Computed values

- amorphous Ga-Zn-O with Ga:Zn = 5:1, Ga atom (with a share of the trapped electrons; neighbours O at 1.80, 1.90 and 1.96 Å; nearest metal Ga at 2.35 Å; 1.77 Å from the defect) at an O vacancy holding one H (charge -1; as H on metal; the missing O was bonded to 3 Ga; nearest metals Ga at 1.8 Å, Ga at 1.8 Å, Ga at 1.9 Å, Zn at 3.6 Å and Ga at 3.6 Å): HSE06 on r2SCAN geometries (remark: such values missed their lab check; a learned potential made the glass; metals trap two of the electrons) quadrupole coupling C_Q of ⁷¹Ga -28.7 MHz, field-gradient asymmetry η 0.59
- amorphous In-Ga-O with In:Ga = 1:5, Ga atom (bonded to 4 O at 1.79 to 1.88 Å), no defects, quench #6: HSE06 on r2SCAN geometries (remark: such values missed their lab check; a learned potential made the glass) quadrupole coupling C_Q of ⁷¹Ga -15.4 MHz